crystal & space group & method & result \\
\hline
cupric hexafluorosilicate & No. 2 & DFT (r2SCAN) & V/N 10.9 Å³/atom \\
CaGa₄ & No. 139 & DFT (r2SCAN) & plasma frequency 4.99 eV; vF,rms 10.5 ×10⁵ m/s; figure of merit ρ0λ 22.0 ×10⁻¹⁶ Ω m²; minimum plasma frequency 2.94 eV; largest principal plasma frequency 5.75 eV; resistivity scaling figure of merit ρλ for the best axis 17.2 ×10⁻¹⁶ Ω m² \\
Ca2MnIr4Ge3 & P-4m2 & DFT (r2SCAN) & V/N 17.9 Å³/atom \\
C₁₆H₁₀O₄ & No. 2 & r2SCAN+rVV10 & n(C 2p) per atom summed over filled states 2.6; mean energy of the filled carbon 2p states measured from the valence band edge -5.82 eV; n(H 1s) per atom summed over filled states 0.7; mean energy of the filled hydrogen 1s states measured from the valence band edge -6.63 eV; n(O 2p) per atom summed over filled states 4.3; mean energy of the filled oxygen 2p states measured from the valence band edge -5.88 eV \\
MgPdPtAl & No. 216 & DFT (r2SCAN) & elastic stiffness C11 171 GPa; elastic stiffness C12 144 GPa; elastic stiffness C44 79.4 GPa \\
SrZnIn₂ & No. 63 & DFT (r2SCAN) & bulk modulus B0 44 GPa \\
In₂Ga₂Ge & No. 127 & DFT (r2SCAN) & V/N 22.4 Å³/atom \\
Sc₂PdAu & No. 123 & DFT (r2SCAN) & average atomic basin volume of scandium from Bader analysis 10.9 Å3; average atomic basin volume of palladium from Bader analysis 25.3 Å3; average atomic basin volume of gold from Bader analysis 27.3 Å3 \\